{"compound": "trigonal VZrS3Te", "space_group": "P3m1", "method": "HSE06+D3(BJ)", "formation energy [eV/atom]": -1.34}
{"compound": "rhombohedral SrAl2B2O7", "space_group": "R32", "method": "GGA-PBEsol", "mean electronic relative permittivity": 2.498, "long-wavelength refractive index (mean over directions)": 1.581, "birefringence (extraordinary less ordinary index)": -0.077}